{"formula": "Ba3Fe10SnO20", "sg": "C2/m", "xc": "r2SCAN+U", "net magnetic moment μ [μB per atom]": 0.0}
{"formula": "WScO4", "sg": "Cmmm", "xc": "r2SCAN+U", "C44 [GPa]": 76.3, "C55 [GPa]": 141, "C66 [GPa]": 43.0}
{"formula": "AlRuSc2", "sg": "P4/mmm", "xc": "r²SCAN", "optical absorption per unit volume of a small spherical particle in water between 400 and 700 nm [μm²/μm³]": 12, "optical absorption per unit volume of a small spherical particle in water between 700 and 1350 nm [μm²/μm³]": 5.9}
{"formula": "In2IrCe", "sg": "Cmcm", "xc": "r²SCAN", "Vzz at the In nucleus [×10²¹ V/m²]": 8.56, "quadrupole asymmetry parameter for indium": 0.19, "absolute value of the nuclear quadrupole coupling constant of indium [MHz]": 160, "highest In NQR frequency [MHz]": 26.6}